DFT results

* gaseous (ethyldimethylamine)trihydridoaluminium (AlH3(NEtMe2)), C atom (bonded to 3 H and C), isolated-molecule calculation: HSE06 ΔSCF on r2SCAN+rVV10 geometries (remark: its lab check passed, but lacked some of these elements) EB(C 1s) (E_vac = 0, calibrated to one experimental line) 290.98 eV, C 1s CLS relative to C coordinated to 4 H in an isolated CH4 molecule 0.14 eV
* chlorine-passivated Si(100)-2×1 surface with a single Cl on every dimer atom, C atom (in C4H10AlO; bonded to 3 H and Al) of reacted AlMe2(OiPr) (split into C4H10AlClO (with Cl from the slab, with no bond to the surface) and CH3 (on Si)), θ = 0.85 nm⁻²: HSE06 ΔSCF on r2SCAN+rVV10 geometries (remark: its lab check passed, but had no case like this; other products may be lower) C 1s binding energy (referenced to the vacuum level of the adsorbate-free surface, calibrated to one measured line) 289.05 eV
* amorphous SiO2 bearing 4.1 silicon-bound CH3 groups per square nanometer, C atom (in a molecule with no bond to the surface; bonded to 2 H, O and C; one of 3 alike) of intact adsorbed (3-aminopropyl)triethoxysilane, θ = 0.69 nm⁻²: HSE06 ΔSCF on r2SCAN+rVV10 geometries (remark: its lab check passed, but had no case like this; one small patch, and a learned potential made the glass) C 1s binding energy (referenced to the vacuum level of the adsorbate-free surface, calibrated to one measured line) 291.63 eV
* Ru(0001), with a quarter layer of O in hcp hollows (2×2), C atom (in C6H14NSi; bonded to H, N and 2 C; one of 2 alike) of reacted SiH3(NiPr2) (split into C6H14NSi (on O and Ru) and 3 × H (on Ru)), coverage 0.99 per nm²: r2SCAN ΔSCF on r2SCAN+rVV10 geometries (remark: its lab check passed, but had no case like this; other products may be lower; the hole is probably overscreened in this small cell) C 1s binding energy (referenced to the Fermi level, calibrated to one measured line) 285.59 eV
* pristine rhodium (111) substrate, C atom (in C8H10O2Ru; bonded to 3 H and C; one of 2 alike) of the adsorbed product of the step Ru(dmbd)(CO)3 → Ru(dmbd)(CO)2* + CO* (dmbd = 2,3-dimethylbutadiene), θ = 1.01 nm⁻²: r2SCAN ΔSCF on r2SCAN+rVV10 geometries (remark: its lab check passed, but had no case like this; the product may have lower forms; a charge-transfer final state, so the main line may lie higher) C 1s binding energy (referenced to the Fermi level, calibrated to one measured line) 284.31 eV
* hydroxylated alpha-phase Al2O3 (0001) with 15.3 × 10¹⁴ bridging OH groups per cm², C atom (in C4H12NSi; bonded to 2 H, N and C; one of 2 alike) of the adsorbed product of the step O-H* + SiH2(NEt2)2 → O-SiH2(NEt2)* + HNEt2, θ = 0.73 nm⁻²: HSE06 ΔSCF on r2SCAN+rVV10 geometries (remark: its lab check passed, but had no case like this; the product may have lower forms) C 1s binding energy (referenced to the vacuum level of the adsorbate-free surface, calibrated to one measured line) 290.17 eV
* bare Mo(110), C atom (in C6H18N3Ti; bonded to 3 H and N; C-N 1.44 Å) of the adsorbed product of the step Ti(NMe2)4 → Ti(NMe2)3* + NMe2*, coverage 0.89 per nm²: PBEsol ΔSCF on r2SCAN+rVV10 geometries (remark: its lab check passed, but had no case like this; the product may have lower forms; the hole is probably overscreened in this small cell) C 1s binding energy (referenced to the Fermi level, calibrated to one measured line) 285.58 eV
* bare MgO(100) surface, C atom (in C5H7O2; bonded to O and 2 C; one of 2 alike) of reacted acetylacetone (enol) (split into C5H7O2 (on Mg) and H (on O)), θ = 0.71 nm⁻²: PBEsol ΔSCF on r2SCAN+rVV10 geometries (remark: other products may be lower; less sure, as electrons probably drifted into a level that the hole pulls down) C 1s binding energy (referenced to the vacuum level of the adsorbate-free surface, calibrated to one measured line) 291.13 eV
* clean Si-Co-Si trilayer-terminated CoSi2(111), C atom (bonded to 3 H and N; one of 4 alike) of intact adsorbed Zr(NEtMe)4, θ = 0.91 nm⁻²: RPBE ΔSCF on r2SCAN+rVV10 geometries (remark: its lab check passed, but had no case like this) C 1s binding energy (referenced to the Fermi level, calibrated to one measured line) 285.39 eV
* bare TiN(100) surface, C atom (bonded to H, O and C, and to Ti of the surface) of intact adsorbed butanal, θ = 0.86 nm⁻²: RPBE ΔSCF on r2SCAN+rVV10 geometries (remark: its lab check passed, but had no case like this) C 1s binding energy (referenced to the Fermi level, calibrated to one measured line) 284.49 eV
* bare NiAl(110), C atom (bonded to 2 H, C and Al, and to Al of the surface) of intact adsorbed AlEt3, coverage 1.08 per nm²: RPBE ΔSCF on r2SCAN+rVV10 geometries (remark: its lab check passed, but had no case like this) C 1s binding energy (referenced to the Fermi level, calibrated to one measured line) 283.58 eV
* bare β-Si3N4(10-10), C atom (in CH3Al; bonded to 3 H and Al) of reacted AlMe2Cl (split into CH3Al (on N), CH3 (on Si) and Cl (on Si)), coverage 0.76 per nm²: HSE06 ΔSCF on r2SCAN+rVV10 geometries (remark: its lab check passed, but had no case like this; other products may be lower) C 1s binding energy (referenced to the vacuum level of the adsorbate-free surface, calibrated to one measured line) 289.62 eV
* gaseous tetraisopropoxotitanium (Ti(OiPr)4), C atom (bonded to H, O and 2 C; one of 4 alike), isolated-molecule calculation: RPBE ΔSCF on r2SCAN+rVV10 geometries EB(C 1s) (E_vac = 0, calibrated to one experimental line) 291.61 eV, C 1s CLS relative to C coordinated to 4 H in an isolated CH4 molecule 0.77 eV
* gaseous trifluoroacetylacetone (enol) (Htfac), C atom (bonded to O and 2 C; C-O 1.24 Å, C-C 1.41 to 1.54 Å), isolated molecule: RPBE ΔSCF on r2SCAN+rVV10 geometries EB(C 1s) (E_vac = 0, calibrated to one experimental line) 293.35 eV, C 1s CLS relative to C coordinated to 4 H in an isolated CH4 molecule 2.51 eV
* bare Ir(111), C atom (bonded to H, 2 C and Hf; one of 5 alike) of intact adsorbed HfCp(NMe2)3, coverage 0.98 per nm²: RPBE ΔSCF on r2SCAN+rVV10 geometries (remark: its lab check passed, but had no case like this; the hole is probably overscreened in this small cell; a charge-transfer final state, so the main line may lie higher) C 1s binding energy (referenced to the Fermi level, calibrated to one measured line) 284.99 eV
* gaseous tris(tert-butoxy)(hydroxy)silane (Si(OH)(OtBu)3), C atom (bonded to O and 3 C; one of 3 alike), isolated molecule: r2SCAN ΔSCF on r2SCAN+rVV10 geometries EB(C 1s) (E_vac = 0, calibrated to one experimental line) 292.01 eV, C 1s CLS relative to C coordinated to 4 H in an isolated CH4 molecule 1.17 eV, ΔBE_initial(C 1s) vs. C bonded to 4 H in CH4(g) 2.32 eV, screening term in ΔEB(C 1s) relative to C bound to 4 H in CH4(g) -1.15 eV
* pristine (010) facet of Pnma NiSi (smallest lattice constant b), C atom (bonded to O and 2 C, and to Si of the surface) of intact adsorbed acetone, θ = 0.89 nm⁻²: r2SCAN ΔSCF on r2SCAN+rVV10 geometries (remark: its lab check passed, but had no case like this; the thin slab distorts; the surface is metastable, as it has a lower form) C 1s binding energy (referenced to the Fermi level, calibrated to one measured line) 285.35 eV
* hydroxylated m-HfO2(-111) with terminal and bridging OH coverages of 2.3 and 2.3 nm⁻², C atom (bonded to 3 H and C) of intact adsorbed SiMe3(OEt), θ = 0.76 nm⁻²: HSE06 ΔSCF on r2SCAN+rVV10 geometries (remark: its lab check passed, but had no case like this) C 1s binding energy (referenced to the vacuum level of the adsorbate-free surface, calibrated to one measured line) 290.30 eV
* bare RuAl(110) surface, C atom (bonded to 3 H and C; one of 3 alike) of intact adsorbed (2,4-dimethylpentadienyl)(ethylcyclopentadienyl)ruthenium, θ = 1.00 nm⁻²: RPBE ΔSCF on r2SCAN+rVV10 geometries (remark: its lab check passed, but had no case like this; partly dissociated, with a bond stretched by over 18%) C 1s binding energy (referenced to the Fermi level, calibrated to one measured line) 284.95 eV